DFT results

| compound | space group | functional | result |
|---|---|---|---|
| Li2PbCuF8 | Cmmm | r2SCAN | electron mass (along a) 0.90 m_e; electron mass (along c) 1.3 m_e; electron mass (along b) 2.0 m_e |
| C12H14N2NiO8 | P-1 | r²SCAN+rVV10 | electron mass (at 16° from c) 2.5 m_e; electron mass (at 17° from the normal to the bc plane) 6.5 m_e; electron mass (at 2° from the normal to the ac plane) 31 m_e |